DFT results

| Compound | Space group | Functional | Remark | ΔHf [eV per atom] |
|---|---|---|---|---|
| Ca2SbTaO6 | I4/m | DFT (LDA) | doubtful: it includes the strain energy of another functional's geometry | -2.80 |